Computed values

Calculations on CH3CH(CH3)CH3 adsorbed on Al-terminated RuAl(100) with optB88-vdW//rev-vdW-DF2 (remark: the same calculation in rev-vdW-DF2 missed its lab check) yield an adsorption energy (negative if bound) of -0.44 eV and a formation energy (against CH4(g) and H2(g)) of 1.46 eV.
With r2SCAN+rVV10, we obtain for a freestanding (-111)-oriented monoclinic Hf0.5Zr0.5O2 (P21/c) thin film with a thickness of 2 cation layers (Hf and Zr in alternate planes, with 4 × (O replaced by 2 F) on each face per 44 Å² cell) (remark: not checked against measurements; it may have no barrier to the lower form; only metastable) a surface energy (mean of both faces, relative to the crystal and free HF and H2O at 0 K) of -0.97 J/m², an energy relative to the bulk monoclinic (P21/c) phase and free HF and H2O at 0 K of -665.2 meV per cation, an energy change from the bare film (per O replaced by 2 F, taking up HF and giving off H2O, negative if favorable) of -1.615 eV, an energy above the lowest structure found for this film of 5 meV per cation, a magnitude of the difference between its faces' vacuum levels of 0.55 eV and a change in ionisation energy from the bare film (from the bulk band edge, mean of both faces) of 2.93 eV.
With r²SCAN, we obtain for the aluminum vacancy on a D022-structured Al3Hf surface with (101) orientation and an outermost Al layer (ideal cut, lowest-energy termination) (remark: this method missed its lab check on pure metals' adatoms) a migration barrier (along [010]) of 0.55 eV, an activation energy of diffusion, formation plus migration (along [010], stoichiometric crystal at 300 °C) of 0.72 eV, a migration barrier (across [010]) of 0.81 eV and an activation energy of diffusion, formation plus migration (across [010], stoichiometric crystal at 300 °C) of 0.99 eV.
Calculations on interstitial Zn in diamond-cubic Ge (space group Fd-3m) (net spin 0 μB at charge +2 and 1 μB at charge +1) with DD-r2SCAN (remark: such values missed their lab check) yield a relaxation energy (charge +2, from the geometry of charge +1) of 0.01 eV, a Huang Rhys factor (charge +2, from the geometry of charge +1) of 0.69, an effective phonon energy (charge +2, along the +2/+1 configuration coordinate) of 19 meV, a relaxation energy (charge +1, from the geometry of charge +2) of 0.01 eV, a Huang Rhys factor (charge +1, from the geometry of charge +2) of 0.68 and an effective phonon energy (charge +1, along the +2/+1 configuration coordinate) of 19 meV.
Calculations on the reaction O-H* + SiH3(nBu) → O-SiH2(nBu)* + H2 (SiH3(nBu) = butylsilane) on amorphous Al2O3 surface bearing 7.2 OH groups per nm² (1.11 nm² cell) with r2SCAN+rVV10 (remark: one patch of a glass that a learned potential made; the slab has a lower form) yield a H-H distance at the transition state (a bond that the reaction forms) of 1.00 Å, a Si-O distance at the transition state (a bond that the reaction forms) of 1.66 Å, a O-H distance at the transition state (a bond that the reaction breaks) of 1.22 Å, a Si-H distance at the transition state (a bond that the reaction breaks) of 1.72 Å, a lower bound on the transition state's imaginary frequency of 457 cm-1 and a zero-point correction to the transition-state energy (relative to the separated reactants) of -0.02 eV.
Calculations on a pair of neutral N and Ba atoms in vacuum (lowest electronic state found, head-on collision, by centre-of-mass energy) with scalar-relativistic Hartree-Fock (remark: not checked against measurements) yield a distance of closest approach (at 3000 eV) of 0.2968 Å.
Calculations on an O atom (neighbours Ga at 1.85 Å (which has 4 O), Zn at 1.98 Å (3 O), Zn at 2.01 Å (4 O), Zn at 2.29 Å (4 O); 2.66 Å from the defect) at an O vacancy holding one H (charge -1; as H on metal; the missing O was bonded to 1 In and 2 Zn; nearest metals Zn at 1.6 Å, Zn at 1.9 Å, In at 2.0 Å, Zn at 3.0 Å and Zn at 3.1 Å) in amorphous In-Ga-Zn-O (In:Ga:Zn = 1:1:2) with r²SCAN (remark: not checked against measurements; a learned potential made the glass; it may ionize in a larger cell; metals trap two of the electrons, and in HSE06 such forms are almost never as stable as charge +1; without the cell's charged background, about 0.2 eV higher per unit of positive charge; with the core hole its sign may differ) yield an initial-state O 1s binding-energy shift (relative to its element's mean in the defect-free film) of -0.09 eV and an initial-state O 1s binding-energy shift (relative to the same atom without the defect) of -0.53 eV.
Calculations on B on Si's site next to interstitial H in beta-Si3N4 (space group P63/m) (net spin 0 μB at charge 0 and 1 μB at charge -1, in a metastable form at charge 0) with HSE (remark: a lower electronic state was found; one charge is never the lowest (negative U); such values missed their lab check) yield a relaxation energy (charge 0, from the geometry of charge -1) of 4.71 eV.
With optB88-vdW//r2SCAN+rVV10, we obtain for the reaction O-H* + Mo(NtBu)2(NMe2)2 → O-Mo(NtBu)(NHtBu)(NMe2)2* (Mo(NtBu)2(NMe2)2 = bis(tert-butylimido)bis(dimethylamido)molybdenum) on hydroxylated m-ZrO2(-111) with 4.5 bridging OH/nm² (1.33 nm² cell) (remark: not checked against measurements; the product is barely a minimum) a reaction energy (from the separated reactants to the adsorbed products) of -1.82 eV.
With ωB97M-V//ωB97X-D3(BJ), we obtain for the gas-phase dissociative electron attachment e⁻ + tBuCOOH → CH3C(CH2)(CH3)C(O)OH⁻ (rearranged) + H (parent molecule: pivalic acid) (remark: not checked against measurements) a thermochemical threshold energy at 0 K of 1.31 eV.
With r2SCAN+rVV10 with its own Born charges and ε∞, we obtain for rutile-type TiO2 with 1 La and 1 Sb substituted on the Ti sublattice per 8-formula-unit cell (lowest arrangement found, stress-free, space group C2, the ideal rutile cell's axes a ≤ b, single domain at 0 K and fixed strain) (remark: this method missed its lab check; the rutile cell is partly reconstructed; functionals give different forms of the rutile cell; the cell is polar, so this may be a frozen ferroelectric's response; undoped rutile TiO2 comes out much too soft) a static permittivity along a of 27.8, a static permittivity along b of 27.8 and a static permittivity along c of 46.4.
Calculations on VIr3 (space group No. 221) (averaged over orientations, single crystal with fully diffuse surfaces) with r2SCAN with spin–orbit coupling + a Boltzmann size-effect model (remark: not checked against measurements; its bulk resistivity comes from a calculation that missed its lab check) yield a square-wire resistivity at 295 K (5 nm wide) of 34.5 μΩ cm, a square-wire resistivity at 295 K (10 nm wide) of 23.5 μΩ cm, a square-wire resistivity at 295 K (20 nm wide) of 17.8 μΩ cm and a square-wire resistivity at 295 K (50 nm wide) of 14.5 μΩ cm.
With ωB97M-V//ωB97X-D3(BJ), we obtain for the gas-phase dissociation InMe2(OPh)⁻ → InMe2 + OPh⁻ (remark: not checked against measurements) a dissociation energy at 0 K of 1.60 eV.
With ωB97M-V//ωB97X-D3(BJ), we obtain for the protolytic elimination of HCl from SiHCl3 + H2O2 to form SiHCl2OOH in the gas phase a reaction enthalpy at 298 K of -5.2 kJ/mol, a Gibbs energy of reaction at 100 °C and 1 bar of -2.2 kJ/mol, a Gibbs energy of reaction at 200 °C and 1 bar of -1.5 kJ/mol, a Gibbs energy of reaction at 300 °C and 1 bar of -1.0 kJ/mol and a Gibbs energy of reaction at 400 °C and 1 bar of -0.6 kJ/mol.
With PBEsol ΔSCF on r2SCAN+rVV10 geometries, we obtain for a Br atom (bonded to Hf; accepting an H bond from O; one of 4 alike) of intact adsorbed HfBr4 on (101) surface of α-cristobalite SiO2 with a single-silanol density of 4.9 nm⁻² (coverage 0.61 per nm²) (remark: its lab check passed, but had no case like this) a core-level Br 3d5/2 binding energy (from the vacuum level of the adsorbate-free surface, calibrated to one measured line) of 74.54 eV.
Calculations on an In atom (bonded to 5 O and 1 H; to 5 O without the defect; 1.88 Å from the defect) at interstitial H (charge -1; as H on metal; nearest metals In at 1.9 Å, In at 1.9 Å, Ga at 2.7 Å, Ga at 2.8 Å and Ga at 3.3 Å) in non-crystalline In-Ga oxide of metal composition In:Ga = 1:2 with LAK on r2SCAN geometries (remark: such values missed their lab check, which had only other elements; a learned potential made the glass; usually not the lowest form at this charge) yield a quadrupole coupling C_Q of ¹¹⁵In of 225 MHz.
With r2SCAN+rVV10//rev-vdW-DF2, we obtain for the sublimation 1/2 Hf2(C6H15NSi)2(NMe2)4(s) → HfC10H27N3Si(g) (C6H15NSi has SMILES CC(C)(C)[Si](C)(C)[N-2]) (molecular crystal, space group P21/c, 2 formula units per primitive cell) (remark: the same calculation in rev-vdW-DF2 missed its lab check on differences between like compounds) a static sublimation energy (no vibrations) of 366.1 kJ/mol and a sublimation enthalpy at 298 K (estimated as the static energy minus 2RT) of 361.2 kJ/mol.
Calculations on polar orthorhombic (Pca21) Hf0.5Zr0.5O2 with Al on 6.25% of the cation sites and compensating vacancies on 1.56% of the O sites ((001) film at -1% biaxial strain, one quasi-random Hf15Zr15Al2O63 cell, uniform polarization reversal with the polar and spacer layers swapping roles) with LDA (remark: the same calculation in r2SCAN+rVV10 missed its lab check; real films switch at far lower fields) yield an intrinsic coercive field from the path's steepest slope (forward) of 8.2 MV/cm and an intrinsic coercive field from the path's steepest slope (backward) of 3.5 MV/cm.
With rev-vdW-DF2, we obtain for the reaction cyclo[CH(O)CHCHCHCHCH]* + O* → cyclo[CCHCH(O)CHCHCH]* + OH* on Ir(111) a C-H distance in the transition state (breaking bond) of 1.46 Å, a H-O distance in the transition state (forming bond) of 1.26 Å, a magnitude of the transition state's imaginary frequency (rigid slab) of 1661 cm-1, a net Bader charge on the adsorbate in the transition state of -1.21 e and a zero-point correction to the forward barrier of -0.18 eV.
Calculations on CaCu2P2 (space group No. 139) (r2SCAN structure) with HSE yield a product ρλ of resistivity and mean free path (constant mean free path, along a) of 49.5 ×10⁻¹⁶ Ω m², a product ρλ of resistivity and mean free path (constant mean free path, along c) of 46.6 ×10⁻¹⁶ Ω m² and a product ρλ of resistivity and mean free path (constant mean free path, from the conductivity's mean over directions) of 48.5 ×10⁻¹⁶ Ω m².
With r2SCAN ΔSCF on r2SCAN+rVV10 geometries, we obtain for a surface Ti atom (bonded to 5 N, and to O of the adsorbate; level with the adsorbate-free surface's top heavy atom) beside intact adsorbed N2O on pristine TiN(100) (coverage 0.86 per nm²) (remark: its lab check passed, but had no case like this; at best metastable, as a reacted form is lower) a core-level Ti 2p3/2 binding-energy shift (relative to the substrate's own line) of 0.41 eV, an initial-state part of the Ti 2p3/2 shift (relative to the substrate's own line) of 0.55 eV and a final-state (screening) part of the Ti 2p3/2 shift (relative to the substrate's own line) of -0.14 eV.
With optB88-vdW//rev-vdW-DF2, we obtain for the dissociation of adsorbed CH3CH2O into adsorbed CH3CHO and H on Ru(0001) (remark: the same calculation in rev-vdW-DF2 missed its lab check) an activation barrier from the adsorbed reactant of 0.82 eV.
With scalar-relativistic r2SCAN, we obtain for an isolated pair of neutral La and Hf atoms (lowest electronic state found, the interaction energy over the bare nuclei's repulsion) (remark: not checked against measurements; r2SCAN's free La atom has a configuration that isn't the lowest in CCSD(T); lacks spin-orbit coupling, which matters here) a screening function (1.8 Å apart) of 0.000218, a screening function (2 Å apart) of 3.46e-05, a screening function (2.2 Å apart) of -5.9e-05 and a screening function (2.4 Å apart) of -9.82e-05.
With transition-state theory on r2SCAN+rVV10, we obtain for the reaction MoCl5 → MoCl4* + Cl* at a full inhibitor layer of (dimethylamino)trimethylsilane (bound by SiMe3(NMe2) + H* → SiC3H9* + C2H7N; 3.9 per nm²), less one molecule per cell, on amorphous Ta2O5 surface bearing 4.7 OH groups per nm² (1.27 nm² cell, gas at 10 Pa) (remark: not checked against measurements; a higher saddle may lie on the way; a product has no bond to the surface, and might desorb; an unconfirmed saddle; one patch of a glass that a learned potential made; the product can fall back, so it assumes a further step that takes 1 s; the slab has a lower form; with estimated vibrations) a log10 of the net rate per site in s⁻¹, ignoring competing reactions (250 °C) of -3.3, a log10 of the net rate per site in s⁻¹, ignoring competing reactions (400 °C) of -5.4 and a log10 of the net rate per site in s⁻¹, ignoring competing reactions (550 °C) of -6.8.